Calculated properties

diamond cubic Si (space group Fd-3m), Sn on Si's site next to interstitial C, charge 0
functional: DFT (r2SCAN)
remark: such values missed their lab check; one k-point can split like atoms by about 0.3 eV; the frozen core may make Si's shifts 10 to 20% too large
initial-state ΔBE(Si 2p) vs. defect-free crystal (single atom at r = 4.1 Å from defect center): 0.18 eV
Si 2p ΔBE (initial state, defective minus perfect crystal, 2-atom average at 4.4 Å from the defect center): -0.08 eV
initial-state ΔBE(Si 2p) vs. defect-free crystal (single atom at r = 4.7 Å from defect center): -0.24 eV
initial-state ΔBE(Si 2p) vs. defect-free crystal (single atom at r = 4.8 Å from defect center): -0.26 eV
Si 2p ΔBE (initial state, defective minus perfect crystal, 2-atom average at 6.9 Å from the defect center): -0.15 eV

quartz (silicon(IV) oxide) (space group P3_221), Y-for-Si substitution (Y_Si), defect charge of -1
functional: DFT (r2SCAN)
remark: such values missed their lab check; the frozen core may make Si's shifts 10 to 20% too large
initial-state ΔBE(Si 2p) vs. defect-free crystal (single atom at r = 3.2 Å from defect center): -1.43 eV
Si 2p ΔBE (initial state, defective minus perfect crystal, 3-atom average at 3.3 Å from the defect center): -1.49 eV

4H-carborundum (space group P6_3mc), P–H complex (P_C–H_i), 4H host, defect of charge 0 at the C site having 4 Si atoms 1.89 Å away
functional: DFT (r2SCAN)
remark: such values missed their lab check; the frozen core may make Si's shifts 10 to 20% too large
initial-state ΔBE(Si 2p) vs. defect-free crystal (single atom at r = 0.3 Å from defect center): -0.41 eV
Si 2p ΔBE (initial state, defective minus perfect crystal, 2-atom average at 3.0 Å from the defect center): -0.12 eV
initial-state ΔBE(Si 2p) vs. defect-free crystal (single atom at r = 3.1 Å from defect center): -0.04 eV
Si 2p ΔBE (initial state, defective minus perfect crystal, 2-atom average at 3.3 Å from the defect center): 0.03 eV
initial-state ΔBE(Si 2p) vs. defect-free crystal (single atom at r = 3.4 Å from defect center): 0.07 eV
initial-state ΔBE(Si 2p) vs. defect-free crystal (single atom at r = 4.3 Å from defect center): -0.04 eV

Si2N2O (space group Cmc21), vacancy of Si next to interstitial H, charge -3
functional: DFT (r2SCAN)
remark: such values missed their lab check; the frozen core may make Si's shifts 10 to 20% too large
initial-state ΔBE(Si 2p) vs. defect-free crystal (single atom at r = 2.7 Å from defect center): -1.89 eV
Si 2p ΔBE (initial state, defective minus perfect crystal, 2-atom average at 2.9 Å from the defect center): -2.69 eV
initial-state ΔBE(Si 2p) vs. defect-free crystal (single atom at r = 3.1 Å from defect center): -2.85 eV
Si 2p ΔBE (initial state, defective minus perfect crystal, 2-atom average at 3.2 Å from the defect center): -2.84 eV
initial-state ΔBE(Si 2p) vs. defect-free crystal (single atom at r = 3.3 Å from defect center): -2.78 eV

beta-trisilicon tetranitride, C–P complex (C_Si–P_Si), defect charge of -3
functional: DFT (r2SCAN)
remark: such values missed their lab check
initial-state ΔBE(Si 2p) vs. defect-free crystal (single atom at r = 2.6 Å from defect center): -1.76 eV
initial-state ΔBE(N 1s) vs. defect-free crystal (single atom at r = 2.9 Å from defect center): -3.80 eV
initial-state ΔBE(Si 2p) vs. defect-free crystal (single atom at r = 3.0 Å from defect center): -1.30 eV
initial-state ΔBE(N 1s) vs. defect-free crystal (single atom at r = 3.2 Å from defect center): -1.61 eV
initial-state ΔBE(Si 2p) vs. defect-free crystal (single atom at r = 3.3 Å from defect center): -1.81 eV
initial-state ΔBE(Si 2p) vs. defect-free crystal (single atom at r = 3.4 Å from defect center): -1.14 eV

zinc-blende SiGe (space group F-43m), O–O complex (O_i–O_i), ordered alloy, charge state 0
functional: DFT (r2SCAN)
remark: such values missed their lab check; one k-point can split like atoms by about 0.3 eV; the frozen core may make Si's shifts 10 to 20% too large
Si 2p BE shift vs. defect-free bulk in the initial-state approximation (single atom 4.1 Å from the defect centre, higher-valued of 2 environments at this distance): -0.01 eV